DFT results

Crystal	Symmetry	Method	Theoretical density [g cm⁻³]	Nearest-neighbor distance averaged over all atoms [angstrom]	Unit-cell edge length a [angstrom]	Cell length c [angstrom]	Average of the 14 shortest interatomic distances from the Zr site [angstrom]
V1 Zn1 Zr2	P4/mmm, no. 123	r²SCAN	6.768	2.863	3.345	6.553	3.068